DFT results

Calculations on MnZnO2 (space group P3m1, No. 156) ((0001)-plane biaxial strain: +1.5%) with PBEsol yield a calculated electronic band gap of 0.00 eV.